{"formula": "Ti2Co3Al2", "sg": "R3m", "xc": "SevenNet-l3i5 (machine-learned potential)", "bulk modulus K [GPa]": 139}